First-principles data

Q: What does DFT-PBEsol give for the monoclinic P21/c phase of ZrO2 with 3.12 cat.% Si and an uncompensated O-vacancy site fraction of 1.56% (fully relaxed, single Zr31SiO63 SQS) (remark: not checked against measurements)?
A: The mean static dielectric constant at fixed strain is 20.1, the ε_∞ (mean) is 5.49, the smallest principal component of the clamped static dielectric tensor is 16.7, the intermediate principal component of the static permittivity tensor (clamped) is 20.7 and the highest principal static relative permittivity at constant strain is 23.0.

Task: estimate the DFT (LDA) result for rutile TiO2 with 1 In for Ti and 1 interstitial H in 8 formula units (lowest arrangement found, stress-free, space group P1, the ideal rutile cell's axes a ≤ b, single domain at 0 K and fixed strain) (remark: the same calculation in r2SCAN+rVV10 missed its lab check; undoped rutile TiO2 comes out much too soft).
Answer: directionally averaged static relative permittivity ε_r 80.1, ε_s along a 80.9, b-axis static k value 82.2 and static dielectric constant along c 77.3

Task: estimate the DFT-PBEsol result for a superlattice of alternating rutile TiO2 and HfO2 layers in the (101) orientation (repeated bilayer of 2 and 1 cation planes, free of stress, P21/c structure, ideal rutile basis, constant-strain monodomain values at 0 K) (remark: the same calculation in r2SCAN+rVV10 missed its lab check; the rutile cell can't hold a distortion that may lower it; undoped rutile TiO2 comes out much too soft).
Answer: directionally averaged static relative permittivity ε_r 192, out-of-plane ε_s 90.9, ε_s along a 114, b-axis static k value 320 and static dielectric constant along c 141

Q: What does DFT-PBEsol give for tetragonal P42/nmc HfO2 with N occupying 3.12% of anion sites and compensating V_O on 1.56% of O sites (constrained to polar-phase (111) (ε_biaxial = -2%), own most stable orientation, Hf32O61N2 per cell) (remark: the same calculation in r2SCAN+rVV10 missed its lab check; the tetragonal cell is distorted, and is tetragonal only on average)?
A: The mean static dielectric constant at fixed strain is 42.2, the strain-clamped static relative permittivity normal to the film, c axis at about 55° to the normal is 46.4, the smallest principal component of the clamped static dielectric tensor is 20.7, the intermediate principal component of the static permittivity tensor (clamped) is 37.1 and the highest principal static relative permittivity at constant strain is 68.7.

Q: What does DFT-r2SCAN give for O-deficient, La-doped monoclinic ZrO2 (P21/c), 6.25% of cation sites holding La and 1.56% of O sites empty for charge neutrality (film constrained in plane to the (111) net of the polar phase, biaxially strained by 0%, own lowest-energy orientation, alloy modeled by one Zr30La2O63 SQS) (remark: not checked against measurements)?
A: The mean static dielectric constant at fixed strain is 22.9, the ε_⊥ at constant strain (long axis ≈55°, twofold axis ≈55° to the film normal, normal within the obtuse monoclinic angle) is 24.8, the ε_∞ (mean) is 5.02, the smallest principal component of the clamped static dielectric tensor is 20.7, the intermediate principal component of the static permittivity tensor (clamped) is 22.6 and the highest principal static relative permittivity at constant strain is 25.5.

Q: What does DFT-PBEsol give for Hf0.5Zr0.5O2 in the tetragonal P42/nmc phase with 3.12% germanium substitution on the cation sublattice (fully relaxed, single Zr16Hf15GeO64 SQS) (remark: the same calculation in r2SCAN+rVV10 missed its lab check; functionals disagree widely)?
A: The mean static dielectric constant at fixed strain is 51.3, the smallest principal component of the clamped static dielectric tensor is 20.1, the intermediate principal component of the static permittivity tensor (clamped) is 66.4 and the highest principal static relative permittivity at constant strain is 67.6.

Q: What does DFT-PBEsol give for Y-Ta co-doped m-HfO2 (P21/c), 6.25 cat% Y and 6.25 cat% Ta (fully relaxed, single Hf28Y2Ta2O64 SQS)?
A: The mean static dielectric constant at fixed strain is 18.8, the smallest principal component of the clamped static dielectric tensor is 15.3, the intermediate principal component of the static permittivity tensor (clamped) is 19.5 and the highest principal static relative permittivity at constant strain is 21.6.

Task: estimate the r²SCAN+rVV10 result for P42/nmc-phase ZrO2 whose cation sites are 6.25% Sr and whose O sites are 3.12% vacant, the vacancies compensating the dopant (film constrained in plane to the (111) net of the polar phase, biaxially strained by -2%, own lowest-energy orientation, alloy modeled by one Zr30Sr2O62 SQS) (remark: this method missed its lab check; the tetragonal cell is distorted, and is tetragonal only on average; linear only in small fields; functionals disagree widely).
Answer: mean static dielectric constant at fixed strain 55.3, strain-clamped static relative permittivity normal to the film, c axis at about 55° to the normal 35.6, smallest principal component of the clamped static dielectric tensor 23.3, intermediate principal component of the static permittivity tensor (clamped) 31.2 and highest principal static relative permittivity at constant strain 111.3

Task: estimate the DFT-r2SCAN result for vacancy-compensated Lu-doped Pca2₁ Hf0.5Zr0.5O2, Lu on 6.25% of cation sites and vacancies on 1.56% of O sites (film orientation (001), 0% biaxial strain, Hf15Zr15Lu2O63 simulation cell, one quasi-random structure) (remark: not checked against measurements).
Answer: mean static dielectric constant at fixed strain 23.2, film k value (static, out-of-plane, fixed strain) 24.8, ε_∞ (mean) 4.80, static dielectric constant for E ∥ a (long axis), clamped cell 20.2, static relative permittivity ε_r along the b axis at constant strain 24.7 and clamped static relative permittivity along the polar axis c 24.8

Q: What does DFT-r2SCAN give for polar o-Hf0.5Zr0.5O2 co-doped with cation-site Gd (6.25%) and anion-site F (3.12%) (fully relaxed, single Hf15Zr15Gd2O62F2 SQS)?
A: The mean static dielectric constant at fixed strain is 23.4, the static dielectric constant for E ∥ a (long axis), clamped cell is 20.2, the static relative permittivity ε_r along the b axis at constant strain is 25.1 and the clamped static relative permittivity along the polar axis c is 24.9.

Task: estimate the DFT (LDA) result for vacancy-compensated Be-doped Pca2₁ HfO2, Be on 3.12% of cation sites and vacancies on 1.56% of O sites (fully relaxed, single Hf31BeO63 SQS).
Answer: mean static dielectric constant at fixed strain 21.1, static dielectric constant for E ∥ a (long axis), clamped cell 18.7, static relative permittivity ε_r along the b axis at constant strain 23.2 and clamped static relative permittivity along the polar axis c 21.6

Q: What does r²SCAN+rVV10 give for O-deficient, Al-doped monoclinic Hf0.5Zr0.5O2 (P21/c), 12.5% of cation sites holding Al and 3.12% of O sites empty for charge neutrality (film constrained in plane to the (001) net of the polar phase, biaxially strained by -2%, own lowest-energy orientation, alloy modeled by one Hf14Zr14Al4O62 SQS) (remark: not checked against measurements)?
A: The mean static dielectric constant at fixed strain is 18.1, the zero-frequency out-of-plane permittivity, strain-clamped, with the long axis along the film normal and an in-plane twofold axis is 15.4, the ε_∞ (mean) is 4.59, the smallest principal component of the clamped static dielectric tensor is 15.2, the intermediate principal component of the static permittivity tensor (clamped) is 18.1 and the highest principal static relative permittivity at constant strain is 21.0.

Task: estimate the r²SCAN+rVV10 result for Al-V co-doped m-ZrO2 (P21/c), 9.38 cat% Al and 9.38 cat% V (fully relaxed, single Zr26Al3V3O64 SQS).
Answer: mean static dielectric constant at fixed strain 21.4, smallest principal component of the clamped static dielectric tensor 16.7, intermediate principal component of the static permittivity tensor (clamped) 22.7 and highest principal static relative permittivity at constant strain 24.7

Q: What does DFT (LDA) give for TiO2:Y,Cl (rutile, 2 Y_Ti + 2 Cl_O in 8 f.u.) (lowest arrangement found, stress-free, space group Imma, the ideal rutile cell's axes a ≤ b, single domain at 0 K and fixed strain) (remark: the same calculation in r2SCAN+rVV10 missed its lab check; undoped rutile TiO2 comes out much too soft)?
A: The directionally averaged static relative permittivity ε_r is 48.8, the ε_s along a is 54.9, the b-axis static k value is 54.9 and the static dielectric constant along c is 36.6.

Task: estimate the DFT-HSE06 result for the tetragonal P42/nmc phase of ZrO2 with 12.5% Si on cation sites, the dopants filling neighbouring cation planes one after another, planes normal to the polar phase's b axis (no external stress, supercell composition Zr28Si4O64) (remark: the same calculation in r2SCAN+rVV10 missed its lab check).
Answer: mean static dielectric constant at fixed strain 29.1, smallest principal component of the clamped static dielectric tensor 23.7, intermediate principal component of the static permittivity tensor (clamped) 30.7 and highest principal static relative permittivity at constant strain 32.9

Q: What does DFT-r2SCAN give for m-phase Hf0.5Zr0.5O2 (P21/c) with a silicon content of 6.25% of all cations (film constrained in plane to the (001) net of the polar phase, biaxially strained by -1%, own lowest-energy orientation, alloy modeled by one Hf15Zr15Si2O64 SQS) (remark: not checked against measurements; the monoclinic phase is strongly distorted)?
A: The mean static dielectric constant at fixed strain is 19.0, the zero-frequency out-of-plane permittivity, strain-clamped, with the long axis along the film normal and an in-plane twofold axis is 17.0, the ε_∞ (mean) is 4.60, the smallest principal component of the clamped static dielectric tensor is 16.3, the intermediate principal component of the static permittivity tensor (clamped) is 18.0 and the highest principal static relative permittivity at constant strain is 22.8.